DFT (r2SCAN) predicts that trigonal Nb5Cs3O14 (P31m) has a nearest-neighbour Nb–O distance of 1.74 Å and a nearest-neighbour Cs–O distance of 3.13 Å.
r2SCAN+rVV10 gives monoclinic C24H14O (P21) a nearest-neighbour H–O distance of 0.97 Å, a nearest-neighbour C–H distance of 1.08 Å, a nearest-neighbour C–O distance of 1.35 Å and a shortest C–C distance of 1.37 Å.
r2SCAN+U gives Tl4PaNp3O12 (R-3) a nearest-neighbour Np–O distance of 2.01 Å, a nearest-neighbour Pa–O distance of 2.18 Å and a nearest-neighbour Tl–O distance of 3.05 Å.
DFT (r2SCAN) predicts that hexagonal Ni4TmB (P6/mmm) has a nearest-neighbour Ni–B distance of 2.02 Å, a shortest Ni–Ni distance of 2.45 Å, a nearest-neighbour Tm–B distance of 2.82 Å and a nearest-neighbour Tm–Ni distance of 2.82 Å.
DFT (r2SCAN) gives monoclinic InBiNa2O4 (P2/m) a nearest-neighbour In–O distance of 2.21 Å, a nearest-neighbour Bi–O distance of 2.38 Å and a nearest-neighbour Na–O distance of 2.42 Å.
r2SCAN+rVV10 predicts that monoclinic C5H7N3O2S (P21/c) has a nearest-neighbour H–O distance of 1.01 Å, a nearest-neighbour H–N distance of 1.03 Å, a nearest-neighbour C–H distance of 1.09 Å, a nearest-neighbour C–O distance of 1.21 Å, a nearest-neighbour C–N distance of 1.31 Å and a nearest-neighbour C–S distance of 1.67 Å.
DFT (r2SCAN) predicts that FePd6Ag (P4/mmm) has a nearest-neighbour Fe–Pd distance of 2.70 Å, a shortest Pd–Pd distance of 2.70 Å and a nearest-neighbour Pd–Ag distance of 2.77 Å.
DFT (r2SCAN) predicts that trigonal Cd2MgRb3F9 (P-3m1) has a nearest-neighbour Mg–F distance of 2.00 Å, a nearest-neighbour Cd–F distance of 2.21 Å and a nearest-neighbour Rb–F distance of 3.01 Å.
DFT (r2SCAN) gives orthorhombic AuSr (Cmcm) a shortest Au–Au distance of 2.96 Å and a nearest-neighbour Sr–Au distance of 3.27 Å.
r2SCAN+U+rVV10 gives Rb2AgVBr6 (C2/m) a nearest-neighbour V–Br distance of 2.56 Å, a nearest-neighbour Ag–Br distance of 2.77 Å and a nearest-neighbour Rb–Br distance of 3.49 Å.
DFT (r2SCAN) gives monoclinic Mo4W2Ta2Ti (C2/m) a shortest Mo–Mo distance of 2.68 Å, a shortest W–W distance of 2.69 Å, a nearest-neighbour Ti–Mo distance of 2.75 Å and a nearest-neighbour Ta–Mo distance of 2.76 Å.
DFT (r2SCAN) predicts that hexagonal Rh6YbAs4 (P-6m2) has a nearest-neighbour Rh–As distance of 2.42 Å and a nearest-neighbour Yb–As distance of 3.01 Å.